When Mg_Hf-Vac_O in monoclinic HfO₂ [#14] (charge +1, spin 1/2, on the O site with 3 Hf at a mean 2.08 Å, about C1 symmetry) is calculated with DD-PBE0 on HSE06 geometries (remark: this charge is never the stable one), the total hafnium spin population is -0.02 electrons, the total magnesium spin population is 0.00 electrons and the total oxygen spin population is 1.02 electrons.